Q: What does r2SCAN ΔSCF on r2SCAN+rVV10 geometries give for a surface O atom (bonded to 4 Y; 1.8 Å below the surface's top heavy atom; one of 12 alike) of hydroxylated (111) surface of bixbyite-type Y2O3 with a bridging OH coverage of 3.1 nm⁻² (remark: its lab check passed, but had no case like this)?
A: The O 1s binding energy (referenced to the vacuum level, calibrated to one measured line) is 532.79 eV, the oxygen 1s core-electron binding energy shift (ΔCEBE) from the same level in the substrate is -0.10 eV, the O 1s BE shift from the substrate line (initial-state part only) is -0.24 eV and the final-state contribution to the O 1s core-level shift relative to the substrate peak is 0.14 eV.

Q: What does LDA give for a rutile cell of 8 TiO2 formula units with 2 Ti replaced with Sc and 2 H inserted interstitially (energetically most favorable arrangement found, stress-free (P1), referred to the ideal rutile cell with a ≤ b) (remark: not checked against measurements; undoped rutile TiO2 comes out much too soft; includes local shifts around the defects)?
A: The mean polar off-centring of titanium along the a axis is 0.058 Å, the average polar shift of Ti in the b direction is 0.021 Å, the mean Ti polar displacement along the c axis is 0.015 Å and the ionic polarization calculated from formal charges is 6.3 μC cm⁻².

Q: What does r2SCAN on r2SCAN+rVV10 geometries give for one N2 molecule in fluorosilicate glass (SiOF) with 7% F (modelled as Si36F8O68) (at one cell's lowest site, centred 3.18 Å from the nearest atom of the undisturbed glass, closest contact N to O 3.00 Å) (remark: not checked against measurements; the glass is a bond-switching model)?
A: The incorporation energy relative to the isolated gas species (negative if bound) is -0.08 eV.

Q: What does HSE06 on r2SCAN geometries give for a Ga atom (bonded to 5 O; 3.41 Å from the defect) at an O vacancy holding two H (charge 0; as two H on metals; the missing O was bonded to 1 In and 2 Ga; nearest metals Ga at 1.9 Å, In at 2.4 Å, In at 3.1 Å, Ga at 3.3 Å and Ga at 3.4 Å) in amorphous InGaO_x (In/Ga = 1/2) (remark: such values missed their lab check; a learned potential made the glass; includes a lasting rearrangement of the glass)?
A: The C_Q(⁷¹Ga) is -14.9 MHz.

Q: What does DD-PBE0 on HSE06 geometries give for the N-vacancy pair (N_O–Va_Mg) in periclase (magnesium monoxide) (charge -2, spin 1/2, about C4v symmetry, nucleus: O with 5 Mg at 1.97 to 2.05 Å, 3.11 Å from the atom with the most spin, mean of 4 alike)?
A: The ¹⁷O isotropic hyperfine coupling constant is -3.82 MHz, the anisotropic ¹⁷O hyperfine coupling constant b (A∥ = a + 2b) is -1.91 MHz, the ¹⁷O quadrupole coupling constant is 1.44 MHz and the integrated spin magnetization in the atom's Voronoi volume is 0.010 electrons.

Task: estimate the CCSD(T)//ωB97X-D3(BJ) result for the gas-phase dissociative electron attachment e⁻ + CoOF → CoO + F⁻ (remark: not checked against measurements; some of this molecule's thresholds have a large triples correction).
Answer: thermodynamic threshold (T = 0 K) 1.73 eV

Q: What does transition-state theory on HSE06-D3(BJ)//r2SCAN+rVV10 give for the reaction O-H* + Mo(NMe2)4 → O-Mo(NMe2)3* + HNMe2 (Mo(NMe2)4 = tetrakis(dimethylamido)molybdenum) on β-Si3N4(0001) with 6.0 OH and 6.0 NH per nm² (1.50 nm² cell, gas at 10 Pa) (remark: r2SCAN+rVV10 missed its lab check on sticking probabilities; from a constrained structure, not a true saddle; the slab has a lower form; with estimated vibrations)?
A: The Arrhenius activation energy of the reaction from the adsorbed state at 250 °C is 0.55 eV, the log10 of the forward rate constant from the adsorbed state (s⁻¹) at 250 °C is 4.6 and the log10 of the reaction probability at 250 °C is -4.8.

Task: estimate the r²SCAN result for an O atom (bonded to 3 Ga; 2.70 Å from the defect) at an O vacancy holding one H (charge -1; as H on metal; the missing O was bonded to 2 In and 1 Ga; nearest metals Ga at 1.8 Å, In at 2.2 Å, In at 2.4 Å, Ga at 3.4 Å and Zn at 3.5 Å) in amorphous multicomponent oxide with In, Ga and Zn cations in a mole ratio of 3:1:2 (remark: such values missed their lab check; a learned potential made the glass; it may ionize in a larger cell; metals trap two of the electrons, and in HSE06 such forms are almost never as stable as charge +1).
Answer: electric quadrupole coupling constant C_Q of the O-17 nucleus 5.80 MHz and asymmetry parameter of the nuclear quadrupole interaction 0.22

Task: estimate the r2SCAN+rVV10 result for single Al atom on freestanding 1T-PtS2 monolayer with two S vacancies at nearest sites on opposite faces (at the relaxed adatom position) (remark: this method missed its lab check).
Answer: atom-to-midplane distance of the sheet 0.97 Å

Task: estimate the r2SCAN+rVV10 result for an inhibitor layer of pyridine (bound by pyridine → C5H4N* + H*) on bare C54-TiSi2(001) (1.57 nm² cell) (remark: this method missed its lab check on layers' densities and losses; the slab has a lower form).
Answer: saturation coverage θ_sat (filled until no sites remain or further molecules gain over 1.0 eV less than the first) 3.8 molecules per nm²

Task: estimate the RPBE on r2SCAN geometries result for Al diffusion via vacancies in TaN (tantalum(III) nitride) (space group P-6m2, hexagonal) (replacing tantalum, with a tantalum-site vacancy as its partner) (remark: not checked against measurements; a structure wasn't relaxed in its final electronic state).
Answer: vacancy–solute binding energy, positive for attraction 0.53 eV

Q: What does r2SCAN with HSE06 band edges give for Cu on Si's site in 3C-SiC (space group F-43m) (remark: a charge may not be stable; a further charge may be stable; this method missed its lab check)?
A: The lowest thermodynamically stable charge state is -2 e.

Q: What does DD-PBE0 on HSE06 geometries give for the Au-O pair (Au_Si–O_i) in diamond cubic elemental silicon (space group Fd-3m, cubic) (charge 0, spin 1/2, about Cs symmetry, nucleus: Si with 4 Si at 2.36 Å, 3.83 Å from the atom with the most spin, mean of 2 alike) (remark: the isotropic part lacks core polarization)?
A: The Fermi-contact hyperfine coupling a for silicon-29 is -21.7 MHz and the anisotropic HF interaction constant b for ²⁹Si (defined by A∥ = a + 2b) is -4.39 MHz.

Task: estimate the r²SCAN result for a Si dangling bond (backed by three Si, a centre of the Pb family) near the interface of SiO2 on (111) silicon (at a depth of 0.9 Å in the Si from interface 2) (remark: one site in one model; one charge is only metastable; the same calculation in HSE06 failed its lab check).
Answer: Fermi energy relative to the Si VBM at which charge states +1 and 0 are equally stable -0.16 eV

Q: What does CCSD(T)//PBE0-D3(BJ) give for the gas-phase reaction GeH3(iBu) → GeH4 + Me2C=CH2 (remark: not checked against measurements)?
A: The enthalpy of activation, ΔH‡, at T = 298 K for one step is 376.7 kJ mol⁻¹.

Q: What does ωB97M-V//r2SCAN+rVV10 give for bis(ethylcyclopentadienyl)ruthenium adsorbed on a full inhibitor layer of butyltrihydroxysilane (bound by Si(nBu)(OH)3 + H* → SiC4H11O2* + H2O; 2.8 per nm²), less one molecule per cell, on amorphous SiO2 with 4.1 OH per nm² (1.45 nm² cell) (remark: not checked against measurements; one patch of a glass that a learned potential made; the slab has a lower form)?
A: The energy of molecular adsorption, with negative values meaning bound is -1.13 eV.